Computed values

crystal & symmetry & method & remark & maximum zone-center phonon frequency (no LO-TO splitting) [cm^-1] \\
\hline
MgTa2O6 & C2/m & DFT-PBEsol & without LO-TO splitting & 853 \\